First-principles data

Formula, System, Theory, Remark, Electronic contribution to the mean static polarizability [Å3]
gaseous CoCp(PMe3), name: (cyclopentadienyl)(trimethylphosphine)cobalt, ωB97M-V without VV10//ωB97X-D3(BJ), not checked against measurements, 22.0
gaseous SbCl2(OiPr), name: dichloro(isopropoxo)antimony, ωB97M-V without VV10//ωB97X-D3(BJ), not checked against measurements, 16.2